Calculated properties

Ba4Cu3O6Se (Im-3m)
functional: r2SCAN+U
density: 6.26 g/cm³

MoReO6 (P4/mmm)
functional: DFT (r2SCAN)
density: 5.87 g/cm³
energy above competing phases: 41 meV/atom
cohesive energy: 5.65 eV/atom
states at Fermi level: 0.16 per eV per atom

Si5As6O25 (R3)
functional: DFT (r2SCAN)
density: 3.43 g/cm³
energy above competing phases: 38 meV/atom
cohesive energy: 5.03 eV/atom

YbMg2N2 (P-3m1)
functional: DFT (r2SCAN)
density: 6.40 g/cm³
energy above competing phases: 116 meV/atom
cohesive energy: 3.99 eV/atom

TaMoB2 (Amm2)
functional: DFT (r2SCAN)
density: 11.53 g/cm³
energy above competing phases: -5 meV/atom
cohesive energy: 7.20 eV/atom
states at Fermi level: 0.37 per eV per atom

Li4Cd2SnGeO8 (Pm)
functional: DFT (r2SCAN)
density: 4.88 g/cm³
cohesive energy: 4.24 eV/atom

Sr3PbSe4 (I4/mmm)
functional: r2SCAN+rVV10
density: 5.43 g/cm³
energy above competing phases: 1 meV/atom
cohesive energy: 4.43 eV/atom

Be11PtSe12 (Fdd2)
functional: DFT (r2SCAN)
density: 3.57 g/cm³
energy above competing phases: 443 meV/atom
cohesive energy: 3.69 eV/atom

Er3RhB4 (Pmmm)
functional: DFT-PBEsol
density: 10.13 g/cm³
energy above competing phases: 75 meV/atom
states at Fermi level: 0.28 per eV per atom

Na7GdBe8AlO4(AsO4)7 (C2)
functional: DFT (r2SCAN)
density: 3.55 g/cm³
energy above competing phases: 44 meV/atom
cohesive energy: 5.01 eV/atom

Li3MgMnAl3O8 (R-3m)
functional: r2SCAN+U
density: 3.68 g/cm³
energy above competing phases: 47 meV/atom

Sr3Cr4P4 (I4/mmm)
functional: r2SCAN+rVV10
density: 4.14 g/cm³
energy above competing phases: 18 meV/atom
cohesive energy: 3.98 eV/atom
states at Fermi level: 0.42 per eV per atom

SmTiO2N (P21)
functional: DFT (r2SCAN)
density: 6.88 g/cm³

Y4GaN3 (P63/mmc)
functional: DFT (r2SCAN)
density: 5.64 g/cm³
energy above competing phases: 83 meV/atom
cohesive energy: 5.79 eV/atom
states at Fermi level: 0.22 per eV per atom

Ba5Sr2O5(O2)2 (I4/mmm)
functional: DFT (r2SCAN)
density: 5.55 g/cm³
energy above competing phases: 33 meV/atom
cohesive energy: 4.99 eV/atom

SnIr2O6 (Pmma)
functional: DFT (r2SCAN)
density: 9.96 g/cm³
energy above competing phases: 30 meV/atom
cohesive energy: 5.06 eV/atom
states at Fermi level: 0.32 per eV per atom

K2Ti2O5 (potassium dititanate) (C2/m)
functional: DFT (r2SCAN)
density: 3.01 g/cm³
energy above competing phases: 0 meV/atom
cohesive energy: 5.72 eV/atom

KBC7 (P-6m2)
functional: r2SCAN+rVV10
density: 1.91 g/cm³
energy above competing phases: 9 meV/atom
cohesive energy: 6.91 eV/atom

cristobalite-type boron arsenate
functional: r2SCAN+rVV10
density: 3.71 g/cm³
energy above competing phases: -52 meV/atom
cohesive energy: 5.32 eV/atom
observed: density = 3.64 g/cm³ (tetragonal, 298 K)

W3AlB3 (Cmcm)
functional: DFT (r2SCAN)
density: 13.35 g/cm³
energy above competing phases: 11 meV/atom
cohesive energy: 6.93 eV/atom
states at Fermi level: 0.28 per eV per atom

Sc5Ir4Ga (Pmma)
functional: DFT (r2SCAN)
density: 10.44 g/cm³
energy above competing phases: 8 meV/atom
cohesive energy: 6.17 eV/atom
states at Fermi level: 0.18 per eV per atom

LaAgGaTaO6 (P21)
functional: DFT (r2SCAN)
density: 8.24 g/cm³
energy above competing phases: 57 meV/atom
cohesive energy: 6.09 eV/atom

Zr4Ta9C11 (P-1)
functional: DFT (r2SCAN)
density: 11.72 g/cm³
energy above competing phases: 5 meV/atom
cohesive energy: 8.25 eV/atom
states at Fermi level: 0.25 per eV per atom

LaYN2 (Pnma)
functional: DFT (r2SCAN)
density: 5.52 g/cm³
cohesive energy: 6.04 eV/atom